A substitutional Co impurity at the As site (Co(As)) in Ni5GaAs (P4/mmm, No. 123) (site fraction 1/4) was studied in DFT (PBEsol), where its substitution energy equals 3.2 eV.
Hf5ZrFeSn2 (Amm2, No. 38) was studied in DFT (PBEsol), where its density of states within about 0.4 eV of the Fermi level equals 0.899 states/eV per atom and its energy of mixing from Zr6FeSn2 and Hf6FeSn2 in the P-62m structure equals 10.64 meV/atom.
CoMn2S4 (C2/m, No. 12) was studied in PBEsol+DMFT (remark: not the ground state), where its largest lasting moment of a d shell in the paramagnet equals 1.335 μB, its largest instantaneous moment of a d shell equals 2.280 μB and its mass enhancement of the quasiparticles equals 2.798.
A (11-20) slab of BaYZn2Ge2 (P-3m1, No. 164) (slab thickness = 4.2 Å) was studied in rev-vdW-DF2 (remark: doubtful: it includes the strain energy of another functional's geometry), where its surface energy equals 1.0 J/m².
CrZrTaC3 (Imm2) was studied in WC, where its density of states within about 0.2 eV of the Fermi level equals 0.431 states/eV per atom, its spin polarisation near the Fermi level equals 44.59 % and its largest spin moment on one atom equals 2.260 μB.
Within SCAN+rVV10, a neutral Se-site vacancy (V(Se)) (next to 2 Al and 1 P) in AlPSe3 (C2/m, No. 12) (pure-element reservoirs, 30-atom supercell) (remark: doubtful: it includes the strain energy of another functional's geometry) is found to have a formation energy of 2.0 eV.
Within DFT (PBEsol), a neutral Ti-site vacancy (V(Ti)) in Ti3Cu (Pm-3n, No. 223) (32 atoms per supercell) is found to have a density of states within about 0.4 eV of the Fermi level of 1.257 states/eV per atom.
Within r2SCAN+rVV10, Co substituting for Be in BeTe (F-43m) (1 in 16) is found to have a substitution energy of 1.2 eV.
Within r2SCAN meta-GGA, Cd2HgS2Se (I-4m2, No. 119) is found to have a lattice constant a of 4.239 Å and a lattice constant c of 17.90 Å.
A sheet of Co2TeO3Cl2 (P21/m, No. 11) (2-layer slab) was studied in HISS, where its ionization energy equals 8.7 eV.
A substitutional Ta impurity at the Y site (Ta(Y)) in LaYPd6 (P4/mmm, No. 123) (site fraction 1/4) was studied in r2SCAN meta-GGA (remark: doubtful), where its substitution energy equals 1.6 eV.
A substitutional Mn impurity at the Ti site (Mn(Ti)) in Ti2V3Fe (R-3m, No. 166) (site fraction 1/8) was studied in r2SCAN+rVV10 (remark: doubtful), where its net spin moment of the cell equals 0.956 μB.
A neutral Al-site vacancy (V(Al)) (site 2 of 2) in Ga4Al2N3P3 (P2, No. 3) (pure-element reservoirs, 24-atom supercell) was studied in r2SCAN meta-GGA, where its formation energy equals 3.7 eV.
Y6NiBr10 (P-1, No. 2) was studied in HSE06 hybrid DFT, where its calculated smallest direct gap equals 1.109 eV.
Within HSE06 hybrid DFT, a (100) slab of Fe4Co3Pd (I4/mmm, No. 139) (slab thickness = 5.8 Å) is found to have a density of states within about 0.2 eV of the Fermi level of 0.226 states/eV per atom, a spin polarisation near the Fermi level of 50.32 % and a largest spin moment on one atom of 3.417 μB.
A neutral Al-site vacancy (V(Al)) (site 1 of 3) in SrY2Al9 (R-3m, No. 166) (pure-element reservoirs, 48-atom supercell) was studied in PET-OMat-S (machine-learned potential), where its formation energy equals 1.3 eV.
A (101) slab of AuCu I (slab thickness = 15.5 Å) was studied in r2SCAN+SOC (remark: doubtful), where its density of states within about 0.2 eV of the Fermi level equals 0.284 states/eV per atom.
A (100) slab of AgNiO2 (C2/m, No. 12) (slab thickness = 15.6 Å) was studied in DFT (PBEsol) (remark: doubtful), where its surface energy equals 0.3 J/m².
A neutral C interstitial in Nb2Pd9Sb (P4/mmm) (24-atom cell) was studied in WC, where its density of states within about 0.4 eV of the Fermi level equals 0.658 states/eV per atom.
Within DFT (PBEsol), a neutral P-site vacancy (V(P)) (site 2 of 3) in Y8P4Se3 (C2/m, No. 12) (pure-element reservoirs, 30-atom supercell) is found to have a formation energy of 3.9 eV.
A substitutional Ti impurity at the Ge site (Ti(Ge)) in GeCu2O4 (C2/c, No. 15) (site fraction 1/4) was studied in r2SCAN0, where its calculated widest gap near the Fermi level equals 4.748 eV, its calculated gap between filled and empty levels equals 4.748 eV, its net spin moment of the cell equals 0.000 μB and its largest spin moment on one atom equals 0.797 μB.
Within r2SCAN meta-GGA, Fr5Br2I3 (C2/m, No. 12) is found to have a formation energy of -1.9 eV per atom.
A neutral Zn vacancy (site 2 of 2) in ZrTiIr2Co2Zn2 (P-4m2) (32-atom cell, from the pure elements) was studied in vdW-DF2 (remark: doubtful: it includes the strain energy of another functional's geometry), where its formation energy equals 0.9 eV.
A neutral Ga-site vacancy (V(Ga)) (site 2 of 3) in YCu6Ga6 (C2/m, No. 12) (26 atoms per supercell) was studied in SOGGA11, where its density of states within about 0.4 eV of the Fermi level equals 0.330 states/eV per atom.